Computed values

K2HgPdF6 [R-3]
functional: r2SCAN
net moment: 0.00 μB/atom

CaW2O7 [Cmc21]
functional: r2SCAN
net moment: 0.00 μB/atom

CuZn [I41/amd]
functional: r2SCAN
net moment: 0.00 μB/atom

ReOs [Pmma]
functional: PBE
net moment: 0.00 μB/atom

ordered Hf0.5Ti0.5V2 [F-43m]
functional: PBE
net moment: 0.00 μB/atom

MnBe2 [P63/mmc]
functional: r2SCAN
net moment: 0.00 μB/atom

zinc-blende BeSe [F-43m]
functional: r2SCAN+rVV10
net moment: 0.00 μB/atom

MgCu2 [P6/mmm]
functional: r2SCAN
net moment: 0.00 μB/atom